tetragonal PbSn4Se5(110) slab (space group I4/mmm, no. 139), 6.0 Å film
functional: PBEsol
mean nearest-neighbour distance: 2.740 Å
z_max − z_min of the slab's atomic positions: 2.885 Å
minimum distance between any two atoms: 2.720 Å

Laves phase RbBi2, K replacing Rb, 1 in 8
functional: r2SCAN
remark: doubtful
density of electronic states g(E) within roughly 0.4 eV on either side of the Fermi level: 0.404 states/eV per atom

Ni3Zn2Sn2 (space group C2/m), (001) surface, 14.1 Å film
functional: LDA
density of electronic states g(E) within roughly 0.2 eV on either side of the Fermi level: 0.462 states/eV per atom

rhombohedral La4ZrSi2O12 (space group R-3, no. 148)
functional: PBEsol
remark: doubtful: the cell and its end members may not have kept one structure
ΔH_mix relative to La4Zr3O12 (R-3) and La4Si3O12 (R-3): 6.993 meV/atom

In2Ga3AlP6 (space group P1), neutral In vacancy (site 2 of 2), 24-atom cell
functional: PBE
average nearest-neighbor outward relaxation at the defect site: -0.082 Å
maximum host-atom displacement Δr_max: 0.157 Å

rhombohedral GeBi2SeTe3 (space group R3m, no. 160), 2D sheet, 2 layers
functional: rev-vdW-DF2
remark: doubtful
electron work function: 4.99 eV

cobalt metal, (111) surface slab, about 8 Å thick, with Pd for the outermost Co
functional: RPBE
electron work function: 4.82 eV

PdBr2 (space group R-3m), sheet, 3 layers
functional: LDA
cleaving energy: 0.34 J m-2